First-principles data

At the r2SCAN molecular dynamics level, the recoil ejection of N from the surface of (0001) surface of β-Si3N4 bearing 6.0 OH and 6.0 NH per nm² (1.50 nm² slab at 0 K, N launched along the outward normal from 1.18 Å below the top atom, 3 bonds to substrate Si) (remark: not checked against measurements) shows an estimated outward translational energy of the desorbed N atom after a recoil of 14.17 eV of 0.19 eV and an estimated outward translational energy of the desorbed N atom after a recoil of 16.63 eV of 3.40 eV.

According to r2SCAN, the Ni_i defect in monoclinic zirconium dioxide (space group P2_1/c) has a net atomic charge of Ni from Bader analysis, defect charge state +3 of 1.25 e, a net atomic charge of Ni from Bader analysis, defect charge state +2 of 0.97 e, a net atomic charge of Ni from Bader analysis, defect charge state +1 of 0.72 e and a net atomic charge of Ni from Bader analysis, defect charge state 0 of 0.33 e.